monoclinic HfO2 in P21/c, Os on Hf's site, charge 0, spin 1, about C1 symmetry, nucleus: Os with 6 O at 1.94 to 2.17 Å, part of the defect and with the most spin by HSE06 → net spin on the atom (in its Voronoi cell) 1.532 electrons, net s spin on the atom (in its PAW sphere) 0.083 electrons, net p spin on the atom (in its PAW sphere) 0.012 electrons, net d spin on the atom (in its PAW sphere) 1.512 electrons, net f spin on the atom (in its PAW sphere) -0.008 electrons
4H-silicon carbide, defect pair of the C self-interstitial and vanadium incorporated on the Si sublattice, 4H polytype, charge 0, spin 1/2, on the quasi-cubic site of Si, about Cs symmetry, nucleus: C with 1 C at 1.34 Å, 2 Si at 1.85 Å and 1 V at 2.04 Å, 2.04 Å from the atom with the most spin by r2SCAN on HSE06 geometries → net spin on the atom (in its Voronoi cell) 0.034 electrons